Computed values

Task: estimate the DFT (LDA) result for orthorhombic LaNiGa2 in Cmmm (+2.25% biaxial strain in the (001) plane).
Answer: electronic DOS in a window of about ±0.2 eV centered on the Fermi energy 0.703 states/eV per atom, E_strained − E_unstrained 10.23 meV/atom and average in-plane normal stress (+ tensile, − compressive) 4.073 GPa

Task: estimate the DFT (PBE) result for Ni2CsSe2 in I4/mmm.
Answer: electronic DOS in a window of about ±0.2 eV centered on the Fermi energy 1.142 states/eV per atom, spin polarization near the Fermi level -16.49 %, largest local magnetic moment (spin contribution) 0.475 Bohr magnetons, intraband plasma frequency ωp (isotropic average) 3.021 eV, intraband plasma energy for polarisation parallel to the basal plane 3.573 eV and unscreened plasma frequency along c 1.359 eV

Task: estimate the DFT (PBEsol) result for rhombohedral Nb3MoO6 in R3 (+1% biaxial strain in the (0001) plane).
Answer: electronic DOS in a window of about ±0.2 eV centered on the Fermi energy 0.677 states/eV per atom, E_strained − E_unstrained 2.086 meV/atom and average in-plane normal stress (+ tensile, − compressive) 3.083 GPa

Task: estimate the DFT (PBEsol) result for cubic LiAuCuAl in F-43m.
Answer: electronic DOS in a window of about ±0.2 eV centered on the Fermi energy 0.260 states/eV per atom and mean magnitude of the group velocity on the Fermi surface 11.79 10⁵ m/s

Task: estimate the DFT (PBE) result for orthorhombic Au3Cu3Sn2 in Amm2 (+4.5% shear strain between [010] and [100]).
Answer: electronic DOS in a window of about ±0.2 eV centered on the Fermi energy 0.275 states/eV per atom

Task: estimate the revPBE result for Ag2In in P63/mmc.
Answer: electronic DOS in a window of about ±0.2 eV centered on the Fermi energy 0.277 states/eV per atom

Task: estimate the TPSS result for monoclinic CoPt2NiSi4 in Pm (remark: doubtful: the average over energy may be far from the value at the Fermi level itself, and can even change the other way).
Answer: electronic DOS in a window of about ±0.2 eV centered on the Fermi energy 0.296 states/eV per atom

Q: What does DFT (r2SCAN) give for tetragonal V2O2Se in I41md?
A: The electronic DOS in a window of about ±0.2 eV centered on the Fermi energy is 0.603 states/eV per atom, the spin polarization near the Fermi level is 67.66 % and the largest local magnetic moment (spin contribution) is 1.536 Bohr magnetons.

Task: estimate the DFT (PBEsol) result for C15 SrRh2.
Answer: electronic DOS in a window of about ±0.2 eV centered on the Fermi energy 1.179 states/eV per atom

Q: What does DFT (r2SCAN) give for monoclinic TiPtPd2Si4 in Pm (remark: doubtful: it relaxed to a cell whose proportions differ from the given one's by over 8%)?
A: The electronic DOS in a window of about ±0.2 eV centered on the Fermi energy is 0.509 states/eV per atom.

Q: What does DFT (r2SCAN) give for FeNiSi4 in P4/mmm?
A: The electronic DOS in a window of about ±0.2 eV centered on the Fermi energy is 0.382 states/eV per atom.

Q: What does DFT (r2SCAN) give for monoclinic Nb2Se3 in P21/m (-1.5% biaxial strain in the (001) plane, other dimensions held)?
A: The electronic DOS in a window of about ±0.2 eV centered on the Fermi energy is 0.448 states/eV per atom, the E_strained − E_unstrained is 5.577 meV/atom and the average in-plane normal stress (+ tensile, − compressive) is -2.718 GPa.